Calculated properties

crystal & system & theory & remark & result \\
\hline
Ru(0001) slab with H adatoms in threefold fcc sites at full monolayer coverage & C atom (in C6H18N3Sn; bonded to 3 H and N; one of 6 alike) of reacted Sn(NMe2)4 (split into C6H18N3Sn (on Ru) and C2H7N (with H from the slab, with no bond to the surface)), coverage = 0.99/nm2 & r²SCAN ΔSCF on r²SCAN+rVV10 geometries & not checked against measurements; other products may be lower; the hole is probably overscreened in this small cell; a charge-transfer final state, so the main line may lie higher & ΔBE(C 1s) relative to C bound to 3 H and N in TDMASn vapor after adding the pre-adsorption work function φ -0.59 eV; final-state (screening) part of the C 1s shift (relative to C bonded to 3 H and N in gaseous Sn(NMe2)4, after adding the adsorbate-free surface's work function) -1.36 eV \\
amorphous SiO2 with a surface OH density of 4.1 nm⁻² & C atom (bonded to 3 H and Al; C-Al 2.01 Å) of intact adsorbed AlMe3, coverage = 0.69/nm2 & PBEsol ΔSCF on r²SCAN+rVV10 geometries & not checked against measurements; one small patch, and a learned potential made the glass; the surface is metastable, as it has a lower form; at best metastable, as a reacted form is lower & C 1s binding energy shift relative to C bonded to 3 H and Al in gas-phase trimethylaluminum -0.82 eV \\
amorphous HfO2 with a surface OH density of 6.7 nm⁻² & C atom (bonded to 3 H and O; one of 4 alike) of intact adsorbed Hf(OMe)4, coverage = 0.84/nm2 & HSE06 ΔSCF on r²SCAN+rVV10 geometries & not checked against measurements; one small patch, and a learned potential made the glass & C 1s ΔBE vs. C bonded to 3 H and O in Hf(OMe)4 gas -1.32 eV \\
bare NiAl(110) & C atom (bonded to H and 2 C, and to Ni of the surface; one of 4 alike) of intact adsorbed CpH, coverage 1.08 per nm² & PBEsol ΔSCF on r²SCAN+rVV10 geometries & not checked against measurements & core-level C 1s binding-energy shift (relative to C bonded to H and 2 C in gaseous CpH, 1.35 and 1.49 Å from its heavy neighbours, after adding the adsorbate-free surface's work function) -0.98 eV \\